Simulation summary

[DFT (r2SCAN)] PbO2 (space group Pnma), (100) surface, 8.1 Å film: surface energy = 0.64 J/m2
[HSE06+D3(BJ)] Zr2TiS4Se2 (space group Cm): calculated widest gap near the Fermi level = 1.036 eV, calculated gap between filled and empty levels = 1.036 eV
[DFT (PBEsol)] hexagonal VB2, Al at the B position, 1/16 substitution: density of states within about 0.4 eV of the Fermi level = 0.402 states/eV per atom
[DFT (PBEsol)] Ga2S2Te (space group #109), Br at the Te position, 1/6 substitution (remark: doubtful): substitution energy = 0.42 eV